DFT results

Calculations on N absorbed interstitially below the ferromagnetic Ni(111) surface (N: 2.1 at./nm², strongest-binding site 2.15–4.3 Å deep) with rev-vdW-DF2 yield a height of N above the clean surface's top atoms of -2.96 Å, a distance from N to the nearest Ni of 1.83 Å, a Bader charge of N of -0.95 e and a change in the slab's magnetic moment of -2.6 μB.